| Compound | Functional | Remark | Result |
|---|---|---|---|
| GaSe(0001) [P6$_3$/mmc] covered by tetragonal ZrO$_2$(101) | r2SCAN+rVV10 | - | work of separation 0.483 J/m2; shortest interfacial contact distance 3.08 Å; interface dipole barrier 0.612 eV |
| Pa-3 PtP2(100) on Im-3 IrP3(100) | r2SCAN+rVV10 | - | work of separation 2.31 J/m2; shortest interfacial contact distance 2.20 Å; interface dipole barrier 0.00364 eV |
| I41/amd In2S3(001) on F-43m AlP(100) | r2SCAN+rVV10 | - | work of separation 1.96 J/m2; shortest interfacial contact distance 2.23 Å; interface dipole barrier 0.789 eV |
| rhombohedral RbYS$_2$(0001) covered by fcc Pt(111), coincidence cell 2 | r2SCAN+rVV10 | this method failed a lab check: work of separation | work of separation 0.525 J/m2 |
| rhombohedral RbDyO$_2$(10$\bar{1}$4) covered by rock-salt KH(110) | r2SCAN+rVV10 | - | work of separation 0.417 J/m2; shortest interfacial contact distance 2.33 Å; interface dipole barrier -0.562 eV |
| cubic LuS(100) covered by tetragonal MoSi$_2$(110) | r2SCAN+rVV10 | - | work of separation 2.00 J/m2; shortest interfacial contact distance 2.66 Å; contact potential difference Φ(MoSi$_2$) − Φ(LuS) 1.73 eV |
| P42/mnm ZnF2(110) on F-43m CdTe(100), fit 2 | r2SCAN+rVV10 | - | work of separation 0.646 J/m2; shortest interfacial contact distance 2.30 Å; interface dipole barrier 0.0122 eV |
| orthorhombic HfGeTe$_4$(010) covered by orthorhombic Ru$_2$Si(001) | r2SCAN+rVV10 | this method failed a lab check: work of separation | work of separation 1.25 J/m2 |
| tetragonal TiAl$_3$(001) covered by fcc Pd(100) | r2SCAN+rVV10 | - | work of separation 5.79 J/m2; shortest interfacial contact distance 2.53 Å; contact potential difference Φ(Pd) − Φ(TiAl$_3$) 0.988 eV |
| Li(110) on top of Si-terminated Ti$_3$SiC$_2$(0001) | r2SCAN+rVV10 | - | work of separation 2.75 J/m2; work of adhesion (limited to the metal's work of cohesion) 1.10 J/m2; Young contact angle θ$_Y$ 0 °; interfacial distance 1.87 Å |
| β-TeO$_3$(11$\bar{2}$0) covered by cubic CdS(110) | r2SCAN+rVV10 | - | work of separation 1.34 J/m2; shortest interfacial contact distance 1.67 Å; interface dipole barrier -0.865 eV |
| Fm-3m CaO(100) on F-43m BeTe(110) | r2SCAN+rVV10 | - | work of separation 0.553 J/m2; shortest interfacial contact distance 1.51 Å; interface dipole barrier -2.07 eV |
| rhombohedral AlF$_3$(10$\bar{1}$1) covered by α2-Ti$_3$Al(0001) | r2SCAN+rVV10 | this method failed a lab check: work of separation | work of separation 1.64 J/m2 |
| I4/mmm In(101) on Fm-3m Ag(100), fit 3 | r2SCAN+rVV10 | - | work of separation 1.64 J/m2; shortest interfacial contact distance 2.89 Å; contact potential difference Φ(In) − Φ(Ag) -0.282 eV |
| Fm-3m Pd(111) on I222 Ag2BaSnSe4(010) | r2SCAN+rVV10 | this method failed a lab check: work of separation | work of separation 1.83 J/m2 |
| R-3m SrZrN2(10-14) on F-43m GaAs(110) | r2SCAN+rVV10 | - | work of separation 0.758 J/m2; shortest interfacial contact distance 1.93 Å; interface dipole barrier -1.92 eV |